Computed values

## Ni$_2$Sc$_3$Y$_3$ (Pmc2$_1$, orthorhombic)
r2SCAN meta-GGA results
heat of formation: -0.2 eV per atom

## SnCl4 (P21/c), (100) surface
r2SCAN+rVV10 results
surface energy σ: 0.1 J m-2

## Cd4Se3S (Pmn21)
r2SCAN meta-GGA results
r2SCAN-calculated ε$_{inf}$: 6.12

## MoO3 (I23)
r2SCAN meta-GGA results
bulk modulus: 42 GPa

## Be$_3$ZnO$_4$ (I$\bar{4}$2m, tetragonal)
HSE06 hybrid DFT results
theoretical band gap E$_g$: 6.3 eV

## Y$_4$KGe$_5$ (Pmma, orthorhombic)
r2SCAN meta-GGA results
mass per unit volume: 4.71 g/cc
energy above the convex hull of competing phases: 36 meV/atom
cohesion energy: 4.48 eV per atom
total density of states (TDOS) at E$_F$: 0.52 per eV per atom

## CuDyBaTe$_3$ (Cmcm, orthorhombic), point defect H$_{\mathrm{i}}$
r2SCAN+rVV10, against HSE06's band edges results
remark: 4f levels left out
donor depth below E$_c$: 0.55 eV
acceptor level position above E$_v$: 0.62 eV
ionization energy of the deepest defect level, measured from the nearer band edge: 0.55 eV

## ZnLiAsS$_4$ (I$\bar{4}$, tetragonal), point defect Ge$_{\mathrm{As}}$
r2SCAN+rVV10, against HSE06's band edges results
acceptor level position above E$_v$: 1.03 eV
ionization energy of the deepest defect level, measured from the nearer band edge: 1.03 eV
peak position of the acceptor luminescence band: 1.39 eV
classical capture barrier height in the configuration coordinate diagram: 0.75 eV